{"compound": "CaY3Ag4", "space_group": "P4/mmm", "method": "r²SCAN", "colour parameter L*": 69, "a*": 2, "CIE 1976 b* coordinate": 3, "CIELAB chroma": 4}
{"compound": "AlCa8Mg2", "space_group": "Imm2", "method": "r²SCAN", "colour parameter L*": 84, "a*": 0.00, "CIE 1976 b* coordinate": 1, "CIELAB chroma": 1}
{"compound": "NiPtPuU", "space_group": "F-43m", "method": "r²SCAN", "colour parameter L*": 81, "a*": 0.00, "CIE 1976 b* coordinate": 2, "CIELAB chroma": 2}
{"compound": "IrRhV", "space_group": "Cmcm", "method": "r²SCAN", "colour parameter L*": 87, "a*": -1, "CIE 1976 b* coordinate": 1, "CIELAB chroma": 1}
{"compound": "Mo3NbTa2", "space_group": "P4/mmm", "method": "r²SCAN", "colour parameter L*": 77, "a*": 3, "CIE 1976 b* coordinate": 0.00, "CIELAB chroma": 3}
{"compound": "LaPt2Sb2", "space_group": "P21/m", "method": "r²SCAN", "colour parameter L*": 75, "a*": -1, "CIE 1976 b* coordinate": 1, "CIELAB chroma": 1}
{"compound": "B2Mo2Sc", "space_group": "P4/mbm", "method": "r²SCAN", "colour parameter L*": 79, "a*": 0.00, "CIE 1976 b* coordinate": 3, "CIELAB chroma": 3}
{"compound": "Bi3Rh9Si2Y3", "space_group": "P-62m", "method": "r²SCAN", "colour parameter L*": 78, "a*": 0.00, "CIE 1976 b* coordinate": 5, "CIELAB chroma": 5}
{"compound": "YNi2In3", "space_group": "Cmcm", "method": "r²SCAN", "colour parameter L*": 78, "a*": 0.00, "CIE 1976 b* coordinate": 0.00, "CIELAB chroma": 0.00}
{"compound": "CaCuAl4", "space_group": "Cmcm", "method": "r²SCAN", "colour parameter L*": 85, "a*": 0.00, "CIE 1976 b* coordinate": -1, "CIELAB chroma": 1}
{"compound": "FeMo2W", "space_group": "Cmmm", "method": "r²SCAN", "colour parameter L*": 81, "a*": 1, "CIE 1976 b* coordinate": 2, "CIELAB chroma": 2}
{"compound": "Ge4Mg3Ni4", "space_group": "Immm", "method": "r²SCAN", "colour parameter L*": 78, "a*": -1, "CIE 1976 b* coordinate": 6, "CIELAB chroma": 6}
{"compound": "BiMgZr", "space_group": "P4/nmm", "method": "r²SCAN", "colour parameter L*": 75, "a*": 1, "CIE 1976 b* coordinate": -3, "CIELAB chroma": 4}
{"compound": "Pt2SnSr2", "space_group": "Immm", "method": "r²SCAN", "colour parameter L*": 74, "a*": 4, "CIE 1976 b* coordinate": 2, "CIELAB chroma": 5}
{"compound": "ScTi5Ru6", "space_group": "Immm", "method": "r²SCAN", "colour parameter L*": 81, "a*": 0.00, "CIE 1976 b* coordinate": -1, "CIELAB chroma": 1}
{"compound": "La3Pd5", "space_group": "Cmcm", "method": "r²SCAN", "colour parameter L*": 74, "a*": 0.00, "CIE 1976 b* coordinate": 0.00, "CIELAB chroma": 0.00}